First-principles data

| Compound | Space group | Functional | S 3p electron count per atom (filled states) | Band center ε_3p − E_VBM of occupied S states [eV] |
|---|---|---|---|---|
| triclinic C₁₇H₁₅N₃S₂ | P1̄, no. 2 | r2SCAN+rVV10 | 4.1 | -2.29 |